DFT results

* SiCl₂OC(CH₃)(CHC(CH₃)(O)) adsorbed on Co/Si-terminated CoSi₂(110): rev-vdW-DF2 shortest interfacial C–Co bond, adsorbate C to surface Co 2.11 Å, shortest interfacial O–Si bond, adsorbate O to surface Si 1.72 Å, shortest interfacial C–Si bond, adsorbate C to surface Si 1.94 Å, shortest interfacial Si–Co bond, adsorbate Si to surface Co 2.23 Å, minimum Si(ads)-Si(surf) bond distance 2.72 Å, length of the longest C-C bond within the adsorbed species 1.51 Å